First-principles data

* YScMg2Au4 in R-3m: r2SCAN N(E<sub>F</sub>) 0.46 per eV per atom